Crystal & Symmetry & Case & Theory & Remark & Result \\
\hline
Nb$_2$SrBa$_2$O$_8$ & R$\bar{3}$m & - & PBEsol & doubtful: the cell and its end members may not have kept one structure & energy of mixing from Ba3Nb2O8 and Sr3Nb2O8 in the R-3m structure 15.90 meV/atom \\
FrHClBr & Pm & neutral Fr vacancy, 32-atom cell & r2SCAN & - & calculated widest gap near the Fermi level 5.047 eV; calculated gap between filled and empty levels 0.000 eV \\